Simulation summary

Task: estimate the DFT (LDA) result for rhombohedral Rb3SbSeTe3 [R3m].
Answer: energy of formation -0.69 eV/atom